Calculated properties

Within DFT (r2SCAN), Co2Ir (space group I4/mcm, No. 140) is found to have a magnetization M of 1.5 μ_B/atom.
Cd5Se7Zn2 (space group R3m, No. 160) ((0001) in-plane biaxial strain of +1%) was studied in Stillinger-Weber (force field), where its strain energy equals 1.980 meV per atom and its average in-plane stress (σ_xx + σ_yy)/2 (tensile > 0) equals 1.200 GPa.
Within DFT (PBEsol), MnPt2Ti (space group P4/mmm, No. 123) (remark: doubtful) is found to have a magnetocrystalline anisotropy energy (MAE, easy axis positive) of 0.518 meV per atom and a K_MCA (> 0 for an easy axis) of 5.850 MJ/m³.
Within rVV10, C10H4N2S2 (space group P-1) (at 2 GPa) is found to have a lowest zone-center optical phonon frequency (negative if imaginary) of 68.83 1/cm.
calcium squarate (space group I41/amd, No. 141) (uniaxially strained by +0.8% along [100]) was studied in hybrid DFT (HSE06), where its atomic volume equals 14 Å³ per atom.
CaMgSb (space group I4/mmm, No. 139) (-3% [001] uniaxial strain, lateral dimensions fixed) was studied in r2SCAN+rVV10, where its DOS within ~0.2 eV of E_F equals 0.213 states/eV per atom.
Within evGW0@r2SCAN, CdMg2Se4Sn (space group C2/m, No. 12) ((010) in-plane biaxial strain of +1.5%) is found to have a calculated smallest direct gap of 2.354 eV.
AlBiGa2N4 (space group Ama2, No. 40) was studied in hybrid DFT (HSE06), where its atomic volume equals 13 Å³ per atom.
Within DFT (PBEsol), O8Ru2TaV (space group Imm2, No. 44) ((010) in-plane biaxial strain of +1.2%) is found to have a DOS within ~0.4 eV of E_F of 0.423 states/eV per atom, a strain energy of 5.214 meV per atom and an average in-plane stress (σ_xx + σ_yy)/2 (tensile > 0) of 6.456 GPa.
Within DFT (r2SCAN), Zr6InBi (space group Pm-3) is found to have a Voigt-Reuss-Hill Poisson ratio ν_VRH of 0.337, a polycrystalline longitudinal sound velocity of 4.374 km/s, a polycrystalline shear wave velocity of 2.170 km/s and an elastic-constant Debye temperature T_D of 255.6 K.
Within DFT (PBEsol), In3AlO (space group Pm-3m) is found to have a formation enthalpy of -0.1 eV/atom.
MnRbSb (space group P4/nmm, No. 129) (using the RbMnBi cell parameters) was studied in DFT (PBEsol) (remark: doubtful), where its magnetocrystalline anisotropy energy (MAE, easy axis positive) equals 0.055 meV per atom.
ordered SrNiSn0.5Si1.5 (space group Cm, No. 8) (+1.5% [100] uniaxial strain, lateral dimensions fixed) was studied in HISS, where its calculated energy band gap equals 0.0 eV.
MnCoCd2 (space group P4/mmm) was studied in DFT (r2SCAN), where its magnetization M equals 1.4 μ_B/atom.
HfO8TaV2 (space group C2/m, No. 12) was studied in DFT (r2SCAN), where its magnetization M equals 0.2 μ_B/atom.
Within DFT (PBEsol), chromium diphosphide (space group P63/mmc, No. 194) is found to have a single-crystal elastic constant C33 of 485.5 GPa, a single-crystal elastic constant C44 of 101.3 GPa, a Voigt-Reuss-Hill Poisson ratio ν_VRH of 0.288, a polycrystalline longitudinal sound velocity of 7.473 km/s, a polycrystalline shear wave velocity of 4.074 km/s and an elastic-constant Debye temperature T_D of 561.1 K.
BeGeNa2O4 (space group I-4, No. 82) was studied in DFT (LDA), where its harmonic mean of the directional hole effective masses equals 2.014 m0.
TiNbO4 (space group I-4m2) (+4.5% shear strain between [100] and [001]) was studied in DFT (LDA), where its magnetization M equals 0.0 μ_B/atom.
Within hybrid DFT (HSE06), Cu6PbSe8W (space group F-43m, No. 216) is found to have an atomic volume of 23 Å³ per atom.
Ca2Ga4Na (space group Immm, No. 71) ((100) in-plane biaxial strain of -2.25%) was studied in DFT (PBEsol) (remark: doubtful), where its strain energy equals 6.740 meV per atom.
Bi3La4Te (space group Cmmm, No. 65) was studied in PET-OMAD-S (machine-learned potential), where its configurational energy (I4/mmm ordering taken as zero) equals 1.420 meV per atom.
Within DFT (PBEsol), DyPtSb (space group I-4m2) (+2% uniaxial strain along [001]) is found to have a magnetization M of 0.0 μ_B/atom.
Within MN15-L, L12 CoNi3 is found to have a spin polarization near the Fermi level of -78.65 % and a largest atomic spin magnetic moment of 2.139 μ_B. Experimentally, CoNi3 (Fm-3m) has an ordered moment of 1.9 μB (for Co, neutron diffraction).
Fe4Pt4Ni (space group I4/mmm) (at 16 GPa) was studied in HSE12, where its DOS within ~0.2 eV of E_F equals 0.326 states/eV per atom, its spin polarization near the Fermi level equals -40.39 % and its largest atomic spin magnetic moment equals 3.418 μ_B.